First-principles data

compound; case; theory; avg. Ge-host bond length (top atomic layer) [angstrom]; average Ge–host bond length for Ge in the second atomic layer [angstrom]; mean length of the Ge atom's bonds to the host (in the third atomic layer (between the dimer rows)) [Å]; mean length of the Ge atom's bonds to the host (in the third atomic layer (under a dimer row)) [Å]; mean length of the Ge atom's bonds to the host (in the fourth atomic layer (between the dimer rows)) [Å]; mean length of the Ge atom's bonds to the host (in the fourth atomic layer (under a dimer row)) [Å]
H/Si(001)-(2×1); neutral Ge atom on Si's site, in-plane supercell area 2.36 nm²; r²SCAN+rVV10; 2.41; 2.40; 2.41; 2.38; 2.41; 2.37